Crystal, Symmetry, Case, Theory, Total magnetic moment difference (cell with one vacancy minus perfect cell) [μ_B]
SnLaCa2N, No. 123, neutral v(N), DFT-r2SCAN, 0.00